Computed values

* amorphous Ga-Zn oxide (Ga:Zn = 1:1), Zn atom (bonded to 4 O; to 5 O without the defect; 3.01 Å from the defect) at an O vacancy holding two H (charge 0; as two H on metals; the missing O was bonded to 2 Ga and 1 Zn; nearest metals Ga at 1.8 Å, Zn at 2.0 Å, Zn at 3.0 Å, Zn at 3.1 Å and Ga at 3.2 Å): r²SCAN (remark: not checked against measurements; a learned potential made the glass; includes a lasting rearrangement of the glass; with the core hole its sign may differ) Zn 1s BE shift (initial state only) vs. mean Zn BE of the defect-free film -0.08 eV, defect-induced initial-state shift in the Zn 1s binding energy of the same atom -0.18 eV
* amorphous InZnO_x (In/Zn = 1/2), Zn atom (bonded to 4 O; 3.19 Å from the defect) at an O vacancy with one H 2.5 Å away (charge -1; as H on metal; the missing O was bonded to 1 In and 3 Zn; the metals nearest to the vacant site are In at 1.6 Å, Zn at 1.8 Å, Zn at 1.8 Å, Zn at 2.1 Å and In at 3.4 Å): r²SCAN (remark: not checked against measurements; a learned potential made the glass; it may ionize in a larger cell; metals trap two of the electrons, and in HSE06 such forms are almost never as stable as charge +1; without the cell's charged background, about 0.2 eV higher per unit of positive charge; with the core hole its sign may differ) Zn 1s BE shift (initial state only) vs. mean Zn BE of the defect-free film 0.08 eV, defect-induced initial-state shift in the Zn 1s binding energy of the same atom -0.14 eV
* non-crystalline In–Ga–Zn oxide with [In]:[Ga]:[Zn] = 5:1:6, Zn atom (bonded to 4 O; 2.78 Å from the defect) at an O vacancy (charge +2; the missing O was bonded to 1 In and 2 Zn; nearest metals In at 2.2 Å, Zn at 2.7 Å, Zn at 2.8 Å, Zn at 2.8 Å and Zn at 3.0 Å): r²SCAN (remark: not checked against measurements; a learned potential made the glass; includes a lasting rearrangement of the glass; without the cell's charged background, about 0.2 eV higher per unit of positive charge; with the core hole its sign may differ) Zn 1s BE shift (initial state only) vs. mean Zn BE of the defect-free film 0.76 eV, defect-induced initial-state shift in the Zn 1s binding energy of the same atom 0.67 eV
* amorphous GaZnO_x (Ga/Zn = 1/2), Zn atom (bonded to 4 O; 3.13 Å from the defect) at an O vacancy holding one H (charge -1; as H on metal; the missing O was bonded to 1 Ga and 3 Zn; nearest metals Ga at 1.8 Å, Zn at 2.1 Å, Zn at 2.2 Å, Zn at 2.8 Å and Zn at 3.2 Å): r²SCAN (remark: not checked against measurements; a learned potential made the glass; metals trap two of the electrons, and in HSE06 such forms are almost never as stable as charge +1; without the cell's charged background, about 0.2 eV higher per unit of positive charge; with the core hole its sign may differ) Zn 1s BE shift (initial state only) vs. mean Zn BE of the defect-free film 0.41 eV, defect-induced initial-state shift in the Zn 1s binding energy of the same atom 0.32 eV